When rock-salt hafnium nitride (biaxially strained by -1.2% in the (110) plane) is calculated with PET-MAD-S 1.6 (machine-learned potential), the E_strain is 4.533 meV atom⁻¹ and the avg. in-plane stress (+ = tension) is -5.333 GPa.
When WZrC in P3m1 is calculated with PBEsol, the volume per atom is 14.1 A^3/atom.